Task: estimate the r2SCAN+rVV10 result for TiCl4 adsorbed on bare TiN(100) (coverage 0.86 per nm², intact).
Answer: shortest bond from adsorbate Cl to surface Ti 2.50 Å, shortest bond from adsorbate Ti to surface N 1.96 Å and largest change in Ti-Cl bond length on adsorption 0.211 Å